Computed values

formula & theory & remark & result \\
\hline
the gas-phase reaction GeH3(NEtMe) → GeH2 + HNEtMe & ωB97M-V//PBE0-D3(BJ) & not checked against measurements & ΔH_298K for the reaction 137.7 kJ/mol; ΔG (298 K, 1 bar) 91 kJ/mol; ΔG (500 K, 1 bar) 58 kJ/mol; ΔG (700 K, 1 bar) 27 kJ/mol \\
gas-phase reaction TaCl4(OEt) → TaHCl4 + MeCHO & CCSD(T)//PBE0-D3(BJ) & not checked against measurements & ΔH_298K for the reaction 225.8 kJ/mol \\